Crystal & Case & Theory & Remark & Result \\
\hline
Cu on Zr's site in free-standing monolayer 1T-ZrS2 & - & rev-vdW-DF2 & such values missed their lab check & (2+/1+) thermodynamic transition level above the valence band edge -0.47 eV; (2+/1+) thermodynamic transition level below the conduction band edge 1.61 eV; position of the +2/+1 defect transition level relative to E$_{vac}$ -7.06 eV; (1+/0) thermodynamic transition level above the valence band edge 0.46 eV; (1+/0) thermodynamic transition level below the conduction band edge 0.68 eV; position of the +1/0 defect transition level relative to E$_{vac}$ -6.14 eV \\
one N atom replacing one O atom in amorphous In-Zn oxide (In:Zn atomic ratio 1:3) & O site originally coordinated by three Zn at 1.96, 1.96 and 1.99 Å and one In at 2.18 Å & HSE06 & a learned potential made the glass; not checked against measurements, and a related check on crystals missed; one site in one model; may include the glass's own relaxation & (1+/1-) thermodynamic transition level above the valence band edge 1.30 eV \\